compound	space group	case	theory	largest lasting moment of a d shell in the paramagnet [μB]	largest instantaneous moment of a d shell [μB]
C16H24Cl4CuN2	C2	-	PBEsol+DMFT	0.821	0.913
Cu2Sb-type manganese aluminum germanide	P4/nmm	-2.25% biaxial strain in the (001) plane, other dimensions held	PBEsol+DMFT	1.724	2.429